Calculations on Ni$_2$TiHfSi$_8$ [P2/m] with r2SCAN meta-GGA yield an atomic volume of 15.0 A^3/atom. Calculations on RhNaCs$_2$Cl$_6$ [Fm$\bar{3}$m] with PET-MAD-S 1.6 (machine-learned potential) yield an atomic volume of 27.2 A^3/atom.